Calculated properties

## trigonal GaBP₂ (P3m1, no. 156)
PET-MAD-S 1.6 (machine-learned potential) results
formation enthalpy: -0.2 eV atom⁻¹

## Cu4SbAs (P4mm), neutral Cu vacancy (next to 1 As, 4 Cu and 4 Sb), 24-atom cell
AM05 results
near-Fermi-level density of states (DOS, window half-width ≈ 0.4 eV): 0.338 states/eV per atom

## trigonal InGe₁₄Si₃ (P3, no. 143), long dopant–dopant distance
MACE-MPA-0 (machine-learned potential) results
remark: doubtful: the cell, or its vacuum, may be too small for this result
defect pairing energy (negative when pairing is favourable): -0.193 eV

## Li6SbAs (R-3m), neutral As vacancy, 32-atom cell
r2SCAN results
maximum atom-resolved spin moment: 0.021 μ_B

## monoclinic hafnium zirconate (HfZrO₄) (P2₁, no. 4), (100) facet, 10.1 Å thick layer
PBEsol results
γ_surf: 1.9 J/m²

## monoclinic AuCu₃Sn₄ (C2/m, no. 12)
PET-OMat-S (machine-learned potential) results
Voigt–Reuss–Hill shear modulus: 30.61 GPa
isotropic Young's modulus in the Voigt–Reuss–Hill (VRH) scheme: 80.99 GPa
Voigt-Reuss-Hill Poisson ratio ν_VRH: 0.323
longitudinal wave velocity of the polycrystalline aggregate: 3.671 km s⁻¹
transverse elastic wave velocity in the polycrystal: 1.877 km s⁻¹
ΘD (elastic): 228.4 K

## Ni2O3 (R-3c)
PBE results
cell length a: 4.884 Å
unit-cell parameter c: 13.28 Å
crystallographic density Dx: 6.007 g/cm^3
⟨dNN⟩: 1.930 Å
Ni–neighbour distance averaged over the 6 closest atoms: 1.954 Å
experiment: Ni2O3 (phase not stated): density = 4.83 g/cm³

## trigonal Sn₃S₅Se (P3m1, no. 156), I_Se, 1 in every 4 substituted
PBE+D3(BJ) results
cell length a: 3.709 Å
unit-cell parameter c: 17.83 Å
average distance from the impurity site to the 3 nearest atoms: 3.027 Å
change in cell volume per atom: 1.896 %

## chalcopyrite lithium indium ditelluride, neutral Li_In, vs. pure elements, 32 atoms/cell
vdW-DF-C09 results
remark: doubtful: it includes the strain energy of another functional's geometry
ΔEf: 1.2 eV

## monoclinic MgCdZnO₃ (Cm, no. 8)
LDA results
remark: doubtful: it includes the strain energy of another functional's geometry
formation enthalpy: -1.8 eV atom⁻¹

## YSc2AlO6 (R3)
MACE-MPA-0+D3(BJ) (machine-learned potential) results
volume per atom: 12 A^3/atom

## rhombohedral BaSrNF (R3m, no. 160)
SevenNet-l3i5 (machine-learned potential) results
Voigt–Reuss–Hill shear modulus: 26.25 GPa
isotropic Young's modulus in the Voigt–Reuss–Hill (VRH) scheme: 65.49 GPa
C11: 85.08 GPa
C12: 26.46 GPa
C13: 20.65 GPa
C33: 83.17 GPa